First-principles data

Q: What does r²SCAN-D4//ωB97X-D3(BJ) give for the reaction in which gaseous TaI5 and Al(N(CH3)2)3 swap ligands to produce gaseous Ta(N(CH3)2)I4 and Al(N(CH3)2)2I (remark: not checked against measurements; one step's saddle wasn't found in DFT)?
A: The enthalpy of the singlet transition state for step 2 of 2 relative to the separated reactants at 298 K is -55.4 kJ/mol.

Q: What does a collision-limit estimate on CCSD(T)//PBE0-D3(BJ) give for the gas-phase reaction WOCl4(PH3) → WOCl4 + PH3 (remark: not checked against measurements; at the collision or kT/h limit)?
A: The log10 of the upper limit to the high-pressure-limit rate constant (s⁻¹) at 300 °C is 13.1.

Task: estimate the PBEsol (partly with r²SCAN force constants) + T-matrix and Boltzmann transport result for C on N's site in beta-Si3N4 (P63/m) (2c (on the threefold axis) N site, charge +1, C relaxed off the site, no free-carrier scattering, 1e20 defects/cm³, averaged over directions) (remark: the same calculation in r2SCAN missed its lab check on dopants that give free carriers; the defect's scattering is probably a little low; this method makes the pure crystal's conductivity far too high).
Answer: lattice contribution to the thermal conductivity at 200 K 175 W m-1 K-1, lattice contribution to the thermal conductivity at 400 K 82.5 W m-1 K-1 and lattice contribution to the thermal conductivity at 600 K 54.2 W m-1 K-1

Q: What does HSE06 give for a germanium dopant on a zirconium site paired with a germanium dopant on a zirconium site in m-zirconium(IV) oxide (charge +1, spin 1/2, about Ci symmetry, nucleus: Zr with 7 O at 2.01 to 2.31 Å, 2.26 Å from the atom with the most spin, mean of 2 alike) (remark: the isotropic part is numerically unsure by about 3 MHz; the isotropic part lacks core polarization)?
A: The zirconium-91 principal hyperfine coupling (smallest in magnitude) is 0.66 MHz, the intermediate-magnitude principal value of the ⁹¹Zr hyperfine tensor is 3.32 MHz and the ⁹¹Zr principal hyperfine coupling constant of largest magnitude is 3.58 MHz.